When the reaction Ru(EtCp)(dmpd)* → Ru(cyclo[C(CHCH3)CHCHCHCH])(dmpd)* + H* on Ru(0001) precovered with 3.8 NH per nm² (1.59 nm² cell, dmpd: 2,4-dimethylpentadienyl) is calculated with harmonic transition-state theory on optB88-vdW//rev-vdW-DF2 (remark: the same calculation in rev-vdW-DF2 missed its lab check on clean surfaces' barriers; any barrier to entering the layer is left out; may be too fast, as any rise to the separated fragments isn't counted), the log10 of the reaction probability per collision from the gas (300 °C, if the layer doesn't block it) is -1.8.